midpoint configuration between AbC AcB and AbC BaC in antiparallel-stacked bilayer GeI2, sites lettered from the bottom, anions in capitals | r2SCAN+rVV10 (remark: not checked against measurements) | total energy relative to the AbC AcB stacking: 15.42 meV per unit cell | vertical distance between the nearest atomic planes of adjacent layers: 3.577 Å
bilayer of BiTeCl (Te-Bi-Cl from the bottom) midway between AbC AcB and AbC BaC stacking, sites lettered from the bottom, anions in capitals | HSE06-D3(BJ) on r2SCAN+rVV10 geometries (remark: not checked against measurements; sensitive to the layer spacing, which this method didn't relax) | total energy relative to the AbC AcB stacking: 27.38 meV per unit cell
two-layer PtSSe on ZrS2 heterostructure in the AbC BaC stacking, with Se-Pt-S sequence from the bottom in the top layer, sites lettered from the bottom, anions in capitals, strained to a common lattice | rev-vdW-DF2 (remark: not checked against measurements; sensitive to the choice of valence shells) | total energy relative to the AbC AcB stacking: 19.06 meV per unit cell | vertical distance between the nearest atomic planes of adjacent layers: 3.059 Å
a bilayer of SnSSe (S-Sn-Se from the bottom) on ZrSe2 midway between AbC AcB and AbC BaC stacking, sites lettered from the bottom, anions in capitals, strained to a common lattice | r2SCAN+rVV10 (remark: not checked against measurements) | total energy relative to the AbC AcB stacking: 20.53 meV per unit cell | vertical distance between the nearest atomic planes of adjacent layers: 3.191 Å | potential step ΔV (upper minus lower vacuum): 288.2 mV
bilayer of BiTeI (Te-Bi-I from the bottom) in AbC CbA stacking, sites lettered from the bottom, anions in capitals | optB86b-vdW (remark: not checked against measurements; sensitive to the choice of valence shells) | total energy relative to the AbC AcB stacking: 94.81 meV per unit cell | vertical distance between the nearest atomic planes of adjacent layers: 3.972 Å
a bilayer of SnSSe (S-Sn-Se from the bottom) on HfSe2 midway between AbC AcB and AbC BaC stacking, sites lettered from the bottom, anions in capitals, strained to a common lattice | r2SCAN+rVV10 (remark: not checked against measurements) | total energy relative to the AbC AcB stacking: 19.02 meV per unit cell | vertical distance between the nearest atomic planes of adjacent layers: 3.216 Å | potential step ΔV (upper minus lower vacuum): 274.9 mV
two-layer stack of MgBr2 atop SnSe2 in antiparallel AbC CbA order, sites lettered from the bottom, anions in capitals, strained to a common lattice | optB86b-vdW (remark: not checked against measurements; sensitive to the choice of valence shells) | total energy relative to the AbC AcB stacking: 62.81 meV per unit cell | vertical distance between the nearest atomic planes of adjacent layers: 3.816 Å
vertically stacked bilayer of ZrSSe over PtSe2 (ZrSSe ordered Se-Zr-S from below) at the midway point between AbC AcB and AbC BaC stacking, sites lettered from the bottom, anions in capitals, strained to a common lattice | r2SCAN+rVV10 (remark: not checked against measurements) | total energy relative to the AbC AcB stacking: 7.82 meV per unit cell | vertical distance between the nearest atomic planes of adjacent layers: 3.217 Å | potential step ΔV (upper minus lower vacuum): 49.1 mV
antiparallel MgCl2/PtS2 heterobilayer with AbC BaC stacking (MgCl2 on top), sites lettered from the bottom, anions in capitals, strained to a common lattice | optB86b-vdW (remark: not checked against measurements) | total energy relative to the AbC AcB stacking: 1.94 meV per unit cell | vertical distance between the nearest atomic planes of adjacent layers: 3.092 Å | potential step ΔV (upper minus lower vacuum): 156.5 mV | rigid-layer shear (C) mode frequency: 18.1 1/cm | LB mode frequency (rigid-layer approximation): 37.2 1/cm
bilayer of BiTeBr (Te-Bi-Br from the bottom) in AbC BaC stacking, sites lettered from the bottom, anions in capitals | r2SCAN+rVV10 (remark: not checked against measurements) | total energy relative to the AbC AcB stacking: -4.58 meV per unit cell | potential step ΔV (upper minus lower vacuum): -1582.7 mV | electron transfer between the layers (positive when the upper layer gains electrons): -0.76 ×10¹² cm⁻²
HfSSe/HfSe2 stack with the upper layer slid 5/12 of the long diagonal away from AbC CbA stacking, HfSSe uppermost in Se-Hf-S order from the bottom, sites lettered from the bottom, anions in capitals, strained to a common lattice, AbC AcB is at 1/3 | r2SCAN+rVV10 (remark: not checked against measurements) | total energy relative to the AbC AcB stacking: 7.60 meV per unit cell | vertical distance between the nearest atomic planes of adjacent layers: 3.249 Å | potential step ΔV (upper minus lower vacuum): 108.4 mV